DFT results

According to r2SCAN meta-GGA, tetragonal Pb2Sn2S3Se(110) surface in P4mm (8.8 Å film) has an ionization potential of 4.27 eV. According to PBEsol+D3(BJ), monoclinic ordered Cd0.4Zn0.6S(100) surface in C2 (17.6 Å film) has an ionization potential of 5.59 eV. At the LDA (VWN) level, hexagonal Fr3OI in P6_3/mmc shows a calculated bandgap energy of 1.15 eV. At the HSE06 hybrid DFT level, lanthanum-site hafnium (Hf_La) (site 2 of 2) in α-La2W2O9 (1 in 4) (remark: doubtful: the result may have an error that comes from the set-up or the analysis) shows a maximum local spin moment of 0.384 Bohr magnetons. According to DFT-LDA, a neutral vacancy on the silver sublattice (V_Ag) in tetragonal Hf2Pd3Ag intermetallic in P4mm (24-atom cell) has a DOS within ~0.4 eV of E_F of 0.488 states/eV per atom. According to HISS, the (010) facet of orthorhombic RuIrCo3 intermetallic in Imm2 (5.3 Å film) has a DOS within ~0.2 eV of E_F of 0.323 states/eV per atom, a spin polarization near the Fermi level of -22.23 % and a maximum local spin moment of 2.249 Bohr magnetons. According to HISS, a neutral vacancy on the palladium sublattice (V_Pd) (next to 2 Cu, 7 Pd and 3 Sn) in monoclinic Pd4CuSn intermetallic in C2/m (36-atom cell) has a DOS within ~0.4 eV of E_F of 0.274 states/eV per atom. According to SevenNet-l3i5 (machine-learned potential), a neutral magnesium-on-yttrium antisite (Mg_Y) in tetragonal MgYSc2O (magnesium yttrium scandium oxide) in P4/mmm (30-atom cell, from the pure elements) has an E_f of 0.67 eV.